Computed values

When D022 NbPd₃ in I4/mmm is calculated with DFT-r2SCAN, the resistivity–mean free path product along the worst axis is 19.6 ×10⁻¹⁶ Ω m².
When B₂VW₂ in P4/mbm is calculated with DFT-r2SCAN, the resistivity–mean free path product along the worst axis is 19.0 ×10⁻¹⁶ Ω m².
When BiIn₇Sn₄ in C2/m is calculated with DFT-r2SCAN, the resistivity–mean free path product along the worst axis is 14.3 ×10⁻¹⁶ Ω m².
When Cu4Au3Ga2 in C2/m is calculated with DFT-r2SCAN, the resistivity–mean free path product along the worst axis is 12.7 ×10⁻¹⁶ Ω m².